Calculated properties

oxygen on Rh(111), after 6 L of O2 at 450 K | kinetic Monte Carlo on BEEF-vdW (Quantum ESPRESSO, lattice side: 16, runs: 6) | O coverage: 0.40 ML
oxygen adsorbed on a single atomic layer of platinum on ruthenium (0001) after a dose of 1000 langmuir of O2 at 250 kelvin | kinetic Monte Carlo on r2SCAN (VASP) | O coverage: 0.00 ML
oxygen adsorbed on a single atomic layer of palladium on ruthenium (0001) after a dose of 1000 langmuir of O2 at 550 kelvin | kinetic Monte Carlo on r2SCAN (our DFT code, runs: 128) | O coverage: 0.005 ML
oxygen on a monolayer of Pt on Ir(111), after 100 L of O2 at 300 K | kinetic Monte Carlo on PET-MAD (a learned potential) | O coverage: 0.50 ML
oxygen on a monolayer of Pd on Au(111), after 30 L of O2 at 400 K | kinetic Monte Carlo on PET-MAD (a learned potential) | O coverage: 0.66 ML
oxygen on Os(0001), after 100 L of O2 at 300 K | kinetic Monte Carlo on the mean of r2SCAN and BEEF-vdW | O coverage: 0.63 ML
oxygen adsorbed on a single atomic layer of rhodium on platinum (111) after a dose of 3 langmuir of O2 at 350 kelvin | kinetic Monte Carlo on r2SCAN (our DFT code) | O coverage: 0.089 ML
oxygen adsorbed on Ir(111) after dosing 10 L O2 at 450 K | kinetic Monte Carlo on BEEF-vdW (Quantum ESPRESSO) | O coverage: 0.48 ML
oxygen adsorbed on W(110) after dosing 2 L O2 at 600 K | kinetic Monte Carlo on PET-MAD (a learned potential) | O coverage: 0.41 ML
oxygen adsorbed on Mo(110) after dosing 20 L O2 at 250 K | kinetic Monte Carlo on the mean of r2SCAN and BEEF-vdW | O coverage: 0.89 ML
oxygen on Ru(0001), after 30 L of O2 at 200 K | kinetic Monte Carlo on r2SCAN (our DFT code) | O coverage: 0.57 ML
oxygen on Pt(111) at +2% strain, after 10 L of O2 at 450 K | kinetic Monte Carlo on the mean of r2SCAN and BEEF-vdW | O coverage: 0.17 ML
oxygen adsorbed on Zr(0001) after dosing 3 L O2 at 350 K | kinetic Monte Carlo on the mean of r2SCAN and BEEF-vdW | O coverage: 0.32 ML
oxygen adsorbed on Ag(111) after dosing 100 L O2 at 300 K | kinetic Monte Carlo on PET-MAD (a learned potential) | O coverage: 0.22 ML
oxygen adsorbed on Pd(111) after dosing 100 L O2 at 300 K | kinetic Monte Carlo on r2SCAN (our DFT code) | O coverage: 0.21 ML
oxygen on Re(0001), after 100 L of O2 at 350 K | kinetic Monte Carlo on BEEF-vdW (VASP) | O coverage: 0.75 ML